Compound, Space group, System, Method, Remark, Result
gallium antimonide, F-43m, "coherent twin interface on the (111) plane, rotational twin, n-type, carrier concentration 2×10^20 cm^-3", r²SCAN, -, "excess volume per unit fault area, ΔV/A 0.008 Å"
Cl transfer from ScCp2Cl* to AlCl2* to form ScCp2* and AlCl3* on Al/Sc-terminated Al3Sc(111), -, -, rev-vdW-DF2, -, "scandium-chlorine distance in the activated complex (bond being broken) 5.35 Å; chlorine-aluminum distance in the activated complex (bond being formed) 3.20 Å; magnitude of the imaginary vibrational wavenumber at the saddle point, slab kept rigid 24 cm⁻¹; net QTAIM charge on the adsorbate in the transition state -0.91 e; change in forward activation energy on including zero-point energy -0.03 eV"
Al(CH2CHCH2)* → Al* + CH2CHCH2* on the Al/Rh-terminated RhAl(110) surface, -, -, rev-vdW-DF2, this method puts whole depositions too far uphill, reaction energy at infinite separation of the adsorbed species -0.05 eV
gas-phase dissociative electron attachment e⁻ + Ru(allyl)Br(CO)2 → RuBr(CO)2 + allyl⁻, -, -, r2SCAN-D4//ωB97X-D3(BJ), not checked against measurements, thermodynamic threshold (T = 0 K) 1.86 eV